Formula & Space group & System & Functional & Remark & PAW-sphere p spin population of the atom [electrons] \\
\hline
o-hafnium oxide & Pca2$_{1}$ & hafnium–oxygen divacancy ($\mathrm{V_{Hf}}$–$\mathrm{V_{O}}$), charge -3, spin 1/2, on the O site with 3 Hf at a mean 2.10 Å, about C1 symmetry, nucleus: O with 2 Hf at 1.93 to 1.99 Å, 3.16 Å from the atom with the most spin & DFT-HSE06 & the electron may be partly the host's own & 0.007 \\
corundum (alumina) & - & interstitial N, charge 0, spin 1/2, about C1 symmetry, nucleus: O with 4 Al at 1.86 to 1.99 Å, 2.52 Å from the atom with the most spin & DFT-HSE06 & - & 0.007 \\
alpha-quartz silica & P3$_{2}$21 & Sn-vacancy pair ($\mathrm{Sn_{Si}}$–$\mathrm{V_{O}}$), charge -1, spin 1/2, about C1 symmetry, nucleus: O with 1 Si at 1.58 Å and 1 Sn at 2.02 Å, 2.02 Å from the atom with the most spin & DFT-HSE06 & - & 0.017 \\